hexagonal La2Ni2GeSi (11-20) (P-6m2), thickness t = 4.1 Å / HISS / DOS within ~0.2 eV of EF: 0.641 states/eV per atom
monoclinic Sb3Te2Se2 (1 1 0) (C2/m), thickness t = 12.2 Å / r²SCAN / DOS within ~0.2 eV of EF: 0.251 states/eV per atom
rhombohedral Ba2Pt2Al (10-11) (R-3m), thickness t = 15.0 Å / r²SCAN (remark: doubtful: the cells may differ in a second way, such as a distortion that only some of them made, so their differences needn't come from the stated change) / DOS within ~0.2 eV of EF: 0.602 states/eV per atom
tetragonal Ta5W4Zn (1 0 1) (P4/mmm), thickness t = 6.3 Å / r²SCAN / DOS within ~0.2 eV of EF: 0.837 states/eV per atom
Ti3S (Cmcm), (110) surface, 9.4 Å film / WC / DOS within ~0.2 eV of EF: 0.851 states/eV per atom
rhombohedral ordered ScSe0.5S0.5 (11-20) (R3m), thickness t = 9.1 Å / mTASK / DOS within ~0.2 eV of EF: 0.375 states/eV per atom
V3S4 (C2/m), (010) surface, 7.9 Å film / SOGGA (remark: not the ground state; doubtful) / DOS within ~0.2 eV of EF: 0.585 states/eV per atom / spin polarization near the Fermi level: 36.53 % / largest local magnetic moment (spin contribution): 1.889 μB
orthorhombic CoAsS (cobalt sulfarsenide) (Pmn21), (0 1 0) surface, thickness t = 4.5 Å / HSE / DOS within ~0.2 eV of EF: 0.346 states/eV per atom